DFT results

compound & case & theory & remark & result \\
\hline
the aqueous cleavage of the Si-N bond of Si(NH2)3-NH2 (a cluster model of silicon nitride) by OH⁻ & 3 further explicit waters, etchant at 1 mol/L, associative path & LC-ωPBE-D3(BJ)/SMD//B3LYP-D4 & this method missed its lab check; the change with temperature is unreliable; ωB97M-V's Si-N barriers are far below those from measured etch rates & log10 of the per-bond transition state theory rate in s⁻¹ at 80 °C in 1 M etchant -0.2 \\
Si-Si scission by HF(aq) (Si model cluster: Si(OH)$_3$-SiH$_3$) & associative pathway, 3 additional explicit waters, etchant concentration 1 mol/L & r²SCAN-D4/SMD//B3LYP-D4 & this method missed its lab check; the change with temperature is unreliable & log10 of the per-bond transition state theory rate in s⁻¹ at 80 °C in 1 M etchant 1.4 \\
aqueous oxidation of the Si-Si bond of SiH2-SiH2 in the ring SiH2(SiH2)3 (a cluster model of amorphous silicon) by HO2⁻ & 3 additional explicit water molecules, 1 M etchant, stepwise oxidation & LC-ωPBE-D3(BJ)/SMD//B3LYP-D4 & this method missed its lab check; the change with temperature is unreliable & log10 of the per-bond transition state theory rate in s⁻¹ at 80 °C in 1 M etchant 3.2 \\
cleavage of the Si–C bond in Si(CH$_2$SiH$_3$)F$_2$-CH$_2$SiH$_3$ (model cluster for SiC or SiCO) by aqueous F⁻ & associative pathway, 3 additional explicit waters, etchant concentration 1 mol/L & ωB97M-V/C-PCM//B3LYP-D4 & this method missed its lab check; the change with temperature is unreliable; B3LYP-D4 and ωB97M-V disagree, so the saddle may be misplaced & log10 of the per-bond transition state theory rate in s⁻¹ at 80 °C in 1 M etchant -11.3 \\
H$_3$O⁺-assisted cleavage of the In–N bond by HF in water for the In(OH)$_2$(H$_2$O)-NHIn(OH)$_2$(H$_2$O) cluster model of InN & 1 M pre-complexed etchant, +3 explicit H2O, new metal-ligand bond forms first & r²SCAN-D4/SMD//B3LYP-D4 & this method missed its lab check; the change with temperature is unreliable; the metal has fewer neighbors than in many solids, so may react far more easily than its film; the metal may hold too few waters; ωB97M-V's barriers on metals are below measured ones; forms with a further bridge, which can be much lower, were left out & log10 of the Eyring rate constant per bond (s⁻¹) at 80 °C and 1 M preassociated etchant 3.0 \\
Sn-O bond breaking by HF$_2$⁻(aq) in SnO$_2$ modeled as a Sn(OH)$_3$-OSn(OH)$_3$ cluster & no further explicit waters, etchant at 1 mol/L, a path on which the metal first binds the new group & LC-ωPBE-D3(BJ)/SMD//B3LYP-D4 & this method missed its lab check; the change with temperature is unreliable; the metal has fewer neighbors than in many solids, so may react far more easily than its film; the metal may hold too few waters; with so few waters the separated reactants lie too high, so the etchant seems too reactive; ωB97M-V's barriers on metals are below measured ones; forms with a further bridge, which can be much lower, were left out & log10 of the per-bond transition state theory rate in s⁻¹ at 80 °C in 1 M etchant -3.2 \\
Si-O bond breaking by HF$_2$⁻(aq) in SiO$_2$ modeled as a Si(OH)$_3$-OSiH$_3$ cluster & 1 further explicit water, etchant at 1 mol/L, associative path & LC-ωPBE-D3(BJ)/SMD//B3LYP-D4 & this method missed its lab check; the change with temperature is unreliable; with so few waters the separated reactants lie too high, so the etchant seems too reactive & log10 of the per-bond transition state theory rate in s⁻¹ at 80 °C in 1 M etchant 4.5 \\
Si-N bond breaking in silicon nitride (modeled by the cluster Si(NHSiH$_3$)$_2$F-NHSiH$_3$) by an aqueous etchant of HF plus H$_3$PO$_4$ & explicit solvation by 3 extra waters, 1 molar etchant in preassociated form, associative channel & r²SCAN-D4/SMD//B3LYP-D4 & this method missed its lab check; the change with temperature is unreliable; ωB97M-V's Si-N barriers are far below those from measured etch rates & log10 of the Eyring rate constant per bond (s⁻¹) at 80 °C and 1 M preassociated etchant 2.3; log10 of the Eyring rate constant per bond (s⁻¹) at 160 °C and 1 M preassociated etchant 4.5 \\
the aqueous cleavage of the B-O bond of B(OH)F-OSi(OH)3 (a cluster model of borosilicate glass) by H3PO4 & 3 further explicit waters, etchant at 1 mol/L, associative path & PBE0-D3(BJ)/SMD//B3LYP-D4 & this method missed its lab check; the change with temperature is unreliable & log10 of the per-bond transition state theory rate in s⁻¹ at 80 °C in 1 M etchant 5.1; log10 of the per-bond transition state theory rate in s⁻¹ at 160 °C in 1 M etchant 4.4 \\
aqueous cleavage of the Zn-O bond of Zn(OH)(H2O)2-OGa(OH)2(H2O) (a cluster model of an oxide of In, Ga, Zn or Sn, such as IGZO or ITO) by oxalic acid & pathway with the entering group first bound to the metal, at 1 M etchant with 3 more explicit waters & PBE0-D3(BJ)/SMD//B3LYP-D4 & this method missed its lab check; the change with temperature is unreliable; the metal has fewer neighbors than in many solids, so may react far more easily than its film; the metal may hold too few waters; ωB97M-V's barriers on metals are below measured ones; forms with a further bridge, which can be much lower, were left out & log10 of the per-bond transition state theory rate in s⁻¹ at 80 °C in 1 M etchant 9.0 \\
aqueous cleavage of the Si-N bond of Si(OH)-NH at a corner of the cage Si4(NH)6, whose other corners bear H (a cluster model of silicon nitride) by water & direct mechanism in pure water, no adduct, 3 extra explicit H2O & ωB97M-V/C-PCM//B3LYP-D4 & this method missed its lab check; the change with temperature is unreliable; ωB97M-V's Si-N barriers are far below those from measured etch rates & log₁₀(k$_{TST}$/s⁻¹) per bond (pure H₂O, 80 °C) 1.8; log₁₀(k$_{TST}$/s⁻¹) per bond (pure H₂O, 160 °C) 2.2 \\
aq. HO$_2$⁻ oxidation of Si(SiH$_3$)$_2$(OH)-SiH$_3$ (Si-Si bond, Si cluster model) & 1 further explicit water, etchant at 1 mol/L, multistep oxidation & ωB97M-V/C-PCM//B3LYP-D4 & this method missed its lab check; the change with temperature is unreliable; with so few waters the separated reactants lie too high, so the etchant seems too reactive & log10 of the per-bond transition state theory rate in s⁻¹ at 80 °C in 1 M etchant 9.6 \\
rupture of the Si–N linkage upon OH⁻ attack on Si(NH$_2$)$_2$(OH)–N(SiH$_3$)$_2$ (a molecular model of silicon nitride) in aqueous media & associative pathway, 3 additional explicit waters, etchant concentration 1 mol/L & r²SCAN-D4/SMD//B3LYP-D4 & this method missed its lab check; the change with temperature is unreliable; ωB97M-V's Si-N barriers are far below those from measured etch rates & log10 of the per-bond transition state theory rate in s⁻¹ at 80 °C in 1 M etchant 3.8 \\
Al–O bond cleavage in the Al silicate cluster model [Al(OH)$_3$-OSi(OH)$_3$]⁻ by OH⁻ in aqueous solution & hydrolytic pathway, 1 M etchant, 3 added explicit waters & r²SCAN-D4/SMD//B3LYP-D4 & this method missed its lab check; the change with temperature is unreliable; continuum solvation is poor at so high a charge; the metal has fewer neighbors than in many solids, so may react far more easily than its film; the metal may hold too few waters; ωB97M-V's barriers on metals are below measured ones; forms with a further bridge, which can be much lower, were left out & log10 of the per-bond transition state theory rate in s⁻¹ at 80 °C in 1 M etchant 6.1 \\
aqueous cleavage of the Sb-O bond of Sb(OH)2-OSb(OH)2 (a cluster model of the native oxide of a III-V compound of Sb) by H2O2 (keeping its O-O bond) & associative pathway, 3 additional explicit waters, etchant concentration 1 mol/L & ωB97M-V/C-PCM//B3LYP-D4 & this method missed its lab check; the change with temperature is unreliable & log10 of the per-bond transition state theory rate in s⁻¹ at 80 °C in 1 M etchant 0.2 \\
Br$_2$ oxidation of the Si–H bond of the Si model cluster SiH(SiH$_3$)$_2$–H in water & oxidation by a one-step mechanism, 1 mol dm⁻³ etchant, 3 explicit water molecules added & r²SCAN-D4/SMD//B3LYP-D4 & this method missed its lab check; the change with temperature is unreliable; rough, as its top isn't a saddle & log10 of the per-bond transition state theory rate in s⁻¹ at 80 °C in 1 M etchant 5.8 \\
aqueous GeH(GeH$_3$)$_2$-H + HF$_2$⁻ reaction (Ge–H scission in a cluster model of Ge) & direct mechanism with no adduct intermediate, 2 additional explicit waters, etchant concentration 1 mol/L & LC-ωPBE-D3(BJ)/SMD//B3LYP-D4 & this method missed its lab check; the change with temperature is unreliable; ωB97M-V's barriers for Ge and SiGe are far above those from measured etch rates & log10 of the per-bond transition state theory rate in s⁻¹ at 80 °C in 1 M etchant -8.8 \\
HF$_2$⁻-induced splitting of the Al–O bond in a water-solvated aluminum silicate cluster (Al(OH)$_2$(H$_2$O)-OSi(OH)$_3$) & pathway with the entering group first bound to the metal, at 1 M etchant with 3 more explicit waters & LC-ωPBE-D3(BJ)/SMD//B3LYP-D4 & this method missed its lab check; the change with temperature is unreliable; the metal has fewer neighbors than in many solids, so may react far more easily than its film; the metal may hold too few waters; ωB97M-V's barriers on metals are below measured ones; forms with a further bridge, which can be much lower, were left out & log10 of the per-bond transition state theory rate in s⁻¹ at 80 °C in 1 M etchant 4.6 \\
attack by two HF(aq) on the SiN_x model cluster Si(NH$_2$)$_2$F-NHSiH$_3$ with rupture of the Si–N bond & explicit solvation by 3 extra waters, 1 molar etchant in preassociated form, associative channel & LC-ωPBE-D3(BJ)/SMD//B3LYP-D4 & this method missed its lab check; the change with temperature is unreliable; probably overstates the barrier, as another protonated group would leave first; ωB97M-V's Si-N barriers are far below those from measured etch rates & log10 of the Eyring rate constant per bond (s⁻¹) at 80 °C and 1 M preassociated etchant 4.3 \\
B-N bond breaking by H2O in the water-solvated B(OH)$_2$-NHSiH$_3$ cluster model of SiBN & pure water, 3 explicit water molecules added, via the associative pathway & PBE0-D3(BJ)/SMD//B3LYP-D4 & this method missed its lab check; the change with temperature is unreliable & log₁₀(k$_{TST}$/s⁻¹) per bond (pure H₂O, 80 °C) 0.7; log₁₀(k$_{TST}$/s⁻¹) per bond (pure H₂O, 160 °C) 1.2 \\
Si-F hydrolysis (aq., HF-assisted, SiH(SiH$_3$)$_2$-F cluster for post-halogen-etch Si) & direct mechanism with no adduct intermediate, 3 additional explicit waters, etchant concentration 1 mol/L & r²SCAN-D4/SMD//B3LYP-D4 & this method missed its lab check; the change with temperature is unreliable & log10 of the per-bond transition state theory rate in s⁻¹ at 80 °C in 1 M etchant 2.3 \\
breaking of the Ga-N bond in [Ga(OH)$_3$-NH$_2$]⁻ (a model cluster for GaN under alkaline conditions) by HCl in aqueous solution & 1 M pre-complexed etchant, +3 explicit H2O, new metal-ligand bond forms first & ωB97M-V/C-PCM//B3LYP-D4 & this method missed its lab check; the change with temperature is unreliable; the metal has fewer neighbors than in many solids, so may react far more easily than its film; the metal may hold too few waters; ωB97M-V's barriers on metals are below measured ones & log10 of the Eyring rate constant per bond (s⁻¹) at 80 °C and 1 M preassociated etchant 8.8 \\
the aqueous oxidation of the Ge-Ge bond of GeH2(GeH3)-GeH3 (a cluster model of germanium) by peracetic acid & 3 further explicit waters, etchant at 1 mol/L, one-step oxidation & LC-ωPBE-D3(BJ)/SMD//B3LYP-D4 & this method missed its lab check; the change with temperature is unreliable; B3LYP-D4 and ωB97M-V disagree, so the saddle may be misplaced; ωB97M-V's barriers for Ge and SiGe are far above those from measured etch rates & log10 of the per-bond transition state theory rate in s⁻¹ at 80 °C in 1 M etchant -15.7 \\
Si-Ge bond breaking by H2O in the water-solvated SiHF$_2$-GeH$_3$ cluster model of SiGe & pure water, 3 explicit water molecules added, via the associative pathway & DLPNO-CCSD(T)/CBS//B3LYP-D4 plus ωB97M-V/SMD solvation & this method missed its lab check; the change with temperature is unreliable; ωB97M-V's barriers for Ge and SiGe are far above those from measured etch rates & log₁₀(k$_{TST}$/s⁻¹) per bond (pure H₂O, 80 °C) 1.2; log₁₀(k$_{TST}$/s⁻¹) per bond (pure H₂O, 160 °C) 2.0 \\
oxidation of the Ge–Si bond in the SiGe cluster model Ge(SiH$_3$)F$_2$-SiH$_3$ by H$_2$O$_2$ in aqueous solution & 3 additional explicit water molecules, 1 M etchant, stepwise oxidation & PBE0-D3(BJ)/SMD//B3LYP-D4 & this method missed its lab check; the change with temperature is unreliable; ωB97M-V's barriers for Ge and SiGe are far above those from measured etch rates & log10 of the per-bond transition state theory rate in s⁻¹ at 80 °C in 1 M etchant 0.8 \\
Si-N bond breaking in silicon nitride (modeled by the cluster SiF$_3$-NHSiH$_3$) by an aqueous etchant of HF plus HCl & explicit solvation by 3 extra waters, 1 molar etchant in preassociated form, associative channel & LC-ωPBE-D3(BJ)/SMD//B3LYP-D4 & this method missed its lab check; the change with temperature is unreliable; ωB97M-V's Si-N barriers are far below those from measured etch rates & log10 of the Eyring rate constant per bond (s⁻¹) at 80 °C and 1 M preassociated etchant 3.1 \\
aqueous cleavage of the Si-O bond of Si(CH2Cl)(OH)2-OSiH3 (a cluster model of a low-k film or a silane's monolayer) by H3PO4 & associative pathway, 3 additional explicit waters, etchant concentration 1 mol/L & LC-ωPBE-D3(BJ)/SMD//B3LYP-D4 & this method missed its lab check; the change with temperature is unreliable & log10 of the per-bond transition state theory rate in s⁻¹ at 80 °C in 1 M etchant -0.4; log10 of the per-bond transition state theory rate in s⁻¹ at 160 °C in 1 M etchant -0.1 \\
aqueous oxidation of the Si-Si bond of Si(OSiH3)(SiH3)(OH)-SiH3 (a cluster model of silicon with oxygen) by H2O2 & 3 additional explicit water molecules, 1 M etchant, stepwise oxidation & PBE0-D3(BJ)/SMD//B3LYP-D4 & this method missed its lab check; the change with temperature is unreliable & log10 of the per-bond transition state theory rate in s⁻¹ at 80 °C in 1 M etchant -1.2 \\
Si-Ge bond breaking by OH⁻(aq) in SiGe modeled as a Si(GeH$_3$)$_3$-GeH$_3$ cluster & associative pathway, 3 additional explicit waters, etchant concentration 1 mol/L & ωB97M-V/C-PCM//B3LYP-D4 & this method missed its lab check; the change with temperature is unreliable; ωB97M-V's barriers for Ge and SiGe are far above those from measured etch rates & log10 of the per-bond transition state theory rate in s⁻¹ at 80 °C in 1 M etchant 3.0 \\
aqueous Si–N bond cleavage by HF at a SiF-NH corner site of the Si$_4$(NH)$_6$ cage model of silicon nitride (other corners H-terminated) & associative pathway, 3 additional explicit waters, etchant concentration 1 mol/L & r²SCAN-D4/SMD//B3LYP-D4 & this method missed its lab check; the change with temperature is unreliable; ωB97M-V's Si-N barriers are far below those from measured etch rates & log10 of the per-bond transition state theory rate in s⁻¹ at 80 °C in 1 M etchant 7.0 \\
Si-Ge bond breaking by HF$_2$⁻(aq) in SiGe modeled as a SiH(GeH$_3$)(OH)-GeH$_3$ cluster & associative pathway, 3 additional explicit waters, etchant concentration 1 mol/L & PBE0-D3(BJ)/SMD//B3LYP-D4 & this method missed its lab check; the change with temperature is unreliable; a lower path may exist; ωB97M-V's barriers for Ge and SiGe are far above those from measured etch rates & log10 of the per-bond transition state theory rate in s⁻¹ at 80 °C in 1 M etchant 2.5 \\
aqueous Al(OH)$_2$(H$_2$O)-SbH$_2$ + HF reaction (Al–Sb cleavage, AlSb cluster model) & pathway with the entering group first bound to the metal, at 1 M etchant with 3 more explicit waters & r²SCAN-D4/SMD//B3LYP-D4 & this method missed its lab check; the change with temperature is unreliable; the metal has fewer neighbors than in many solids, so may react far more easily than its film; the metal may hold too few waters; ωB97M-V's barriers on metals are below measured ones & log10 of the per-bond transition state theory rate in s⁻¹ at 80 °C in 1 M etchant 7.2 \\